Computed values

PET-OMat-S+D3(BJ) (machine-learned potential) gives BaMg2Sb2 [I4/mmm] a formation energy of -0.72 eV per atom.